{"compound": "amorphous InGaZnO4 with a low mass density of 5.24 g cm⁻³", "system": "nearest metal to an H on metal at an O vacancy holding two H (charge 0)", "method": "LAK ΔSCF on r2SCAN geometries", "remark": "not checked against measurements; a learned potential made the glass; some sites include a lasting rearrangement of the glass", "site-averaged Ga 2p CLS (8 Ga sites, site BE minus mean Ga BE in the defect-free film) [eV]": 0.14, "min. ΔBE(Ga 2p) (8 Ga sites, vs. mean Ga BE of the defect-free film) [eV]": -0.08, "highest Ga 2p core-level shift among 8 Ga sites, relative to the mean Ga 2p binding energy of the defect-free film [eV]": 0.35, "1-sigma scatter of the Ga 2p core-electron binding energy shift (ΔCEBE) across 8 sites where the atom concerned is gallium [eV]": 0.16}